First-principles data

When a free-standing 2D crystal of InSb2Se (bilayer, parallel stacking, Sb over In) is calculated with DFT-LDA, the DOS near EF (about ±0.2 eV) is 0.360 states/eV per atom and the interlayer binding energy Eb of the two sheets is 0.431 J/m^2. We ran LAK on a sheet of CaTlSCl (two layers, turned 180°, Tl over S) (remark: doubtful) and found that its valence band maximum below the vacuum level is 7.31 eV.